First-principles data

lanthanum- and scandium-doped Pca2_1 ZrO₂ with the two dopants on 3.12% and 3.12% of the cation sites respectively and 1.56% of the O sites vacant for charge compensation, unstressed, disorder represented by a single Zr₃₀LaScO₆₃ quasirandom cell by r²SCAN+rVV10 → volume per cation site 34.13 Å³, mean polar displacement of the anions from their fluorite sites 0.280 Å
the reaction CuI* + Al* → AlI* + Cu* on Al-terminated θ-CuAl2(001) precovered with 15.7 Al per nm², 1.46 nm² cell by harmonic transition-state theory on optB88-vdW//rev-vdW-DF2 (remark: the same calculation in rev-vdW-DF2 missed its lab check on clean surfaces' barriers; the surface itself rearranges; it may split as it lands; the barrier may be too low, as DFT didn't follow the whole path; DFT didn't follow the whole path) → log10 of the forward rate constant in s⁻¹ (200 °C, per site at unit coverages) 8.7, log10 of the forward rate constant in s⁻¹ (300 °C, per site at unit coverages) 9.3, log10 of the forward rate constant in s⁻¹ (400 °C, per site at unit coverages) 9.8